According to r²SCAN-L, the (10-10) facet of Ca<sub>2</sub>Cu<sub>4</sub>SiGe in P-3m1 (10.6 Å thin film) (remark: doubtful: it includes the strain energy of another functional's geometry) has a surface energy of 1.26 J/m².
According to DFT-r2SCAN, the (10-10) facet of HfMn<sub>2</sub> in P6<sub>3</sub>/mmc (12.6 Å thin film) (remark: doubtful: the cell isn't fully relaxed) has a surface energy of 1.79 J/m².
According to vdW-DF3-opt2, the (100) facet of KLiZnTe<sub>2</sub> in I-4m2 (17.3 Å thin film) (remark: doubtful: it includes the strain energy of another functional's geometry) has a surface energy of 0.47 J/m².
At the DFT-PBEsol level, the (11-20) facet of La<sub>2</sub>CoNiO<sub>6</sub> in R-3 (10.9 Å thin film) (remark: doubtful) shows a surface energy of 1.14 J/m².
According to DFT-HSE06, the (11-20) facet of ScHf<sub>3</sub>C<sub>2</sub>S<sub>2</sub> in P3m1 (5.0 Å thin film) (remark: doubtful: it includes the strain energy of another functional's geometry) has a surface energy of 2.42 J/m².
At the DFT (LDA) level, the (110) facet of Pd<sub>4</sub>NiIn<sub>5</sub> in P4/mmm (6.8 Å thin film) (remark: doubtful: it includes the strain energy of another functional's geometry) shows a surface energy of 1.23 J/m².
At the MACE-MPA-0 (machine-learned potential) level, the (110) facet of HfMoSi<sub>4</sub> in P4/mmm (9.1 Å thin film) shows a surface energy of 1.67 J/m².
At the optB86b-vdW level, the (11-20) facet of CrWCN in P3m1 (5.6 Å thin film) (remark: doubtful: it includes the strain energy of another functional's geometry) shows a surface energy of 3.48 J/m².
At the DFT-PBEsol level, the (11-20) facet of ordered AlAs<sub>0.5</sub>Sb<sub>0.5</sub> in P3m1 (6.3 Å thin film) shows a surface energy of 0.62 J/m².
At the DFT-PBEsol level, the (110) facet of YTaN<sub>2</sub>O in Pmc2<sub>1</sub> (9.0 Å thin film) shows a surface energy of 2.00 J/m².
According to PET-MAD-S 1.6 (machine-learned potential), the (100) facet of RuSn<sub>2</sub> in I4/mcm (15.9 Å thin film) has a surface energy of 1.11 J/m².
At the DFT-r2SCAN level, the (11-20) facet of BaNiGa<sub>2</sub> in R-3m (8.3 Å thin film) shows a surface energy of 0.84 J/m².